First-principles data

Ni₇PtSn₈ (P3̄m1) | SevenNet-0 (machine-learned potential) | C44: 34.94 GPa | Poisson's ratio (Voigt–Reuss–Hill average): 0.396 | longitudinal sound velocity vl (polycrystalline): 3.925 km/s | transverse sound velocity vt of the polycrystalline aggregate: 1.626 km/s | Debye temperature ΘD from the average sound velocity: 209.1 K
Pt₂AgIn₄ (R3̄m) | MACE-MPA-0 (machine-learned potential) | C44: 19.11 GPa | Poisson's ratio (Voigt–Reuss–Hill average): 0.364 | longitudinal sound velocity vl (polycrystalline): 3.018 km/s | transverse sound velocity vt of the polycrystalline aggregate: 1.394 km/s | Debye temperature ΘD from the average sound velocity: 164.5 K
MgCd5Se2Te4 (P3m1) | PET-OMat-S (machine-learned potential) | C44: 11.65 GPa | Poisson's ratio (Voigt–Reuss–Hill average): 0.340 | longitudinal sound velocity vl (polycrystalline): 3.262 km/s | transverse sound velocity vt of the polycrystalline aggregate: 1.608 km/s | Debye temperature ΘD from the average sound velocity: 166.2 K
Ca₂In (P6̄2m) | PET-OMAD-S (machine-learned potential) | C44: 20.36 GPa | Poisson's ratio (Voigt–Reuss–Hill average): 0.279 | longitudinal sound velocity vl (polycrystalline): 3.770 km/s | transverse sound velocity vt of the polycrystalline aggregate: 2.087 km/s | Debye temperature ΘD from the average sound velocity: 218.4 K
YCdAsO (P4/nmm) | MACE-MPA-0 (machine-learned potential) | C44: 4.97 GPa | Poisson's ratio (Voigt–Reuss–Hill average): 0.391 | longitudinal sound velocity vl (polycrystalline): 3.830 km/s | transverse sound velocity vt of the polycrystalline aggregate: 1.619 km/s | Debye temperature ΘD from the average sound velocity: 203.8 K
CoAuSn (I4/mmm) | MACE-MPA-0 (machine-learned potential) | C44: 13.39 GPa | Poisson's ratio (Voigt–Reuss–Hill average): 0.394 | longitudinal sound velocity vl (polycrystalline): 3.188 km/s | transverse sound velocity vt of the polycrystalline aggregate: 1.335 km/s | Debye temperature ΘD from the average sound velocity: 172.9 K
MgTiIrAl (F4̄3m) | PBEsol | C44: 123.4 GPa | Poisson's ratio (Voigt–Reuss–Hill average): 0.293 | longitudinal sound velocity vl (polycrystalline): 5.668 km/s | transverse sound velocity vt of the polycrystalline aggregate: 3.065 km/s | Debye temperature ΘD from the average sound velocity: 414.2 K
TaPt6Ga (P4/mmm) | PET-OMat-S (machine-learned potential) | C44: 86.41 GPa | Poisson's ratio (Voigt–Reuss–Hill average): 0.342 | longitudinal sound velocity vl (polycrystalline): 4.192 km/s | transverse sound velocity vt of the polycrystalline aggregate: 2.053 km/s | Debye temperature ΘD from the average sound velocity: 274.2 K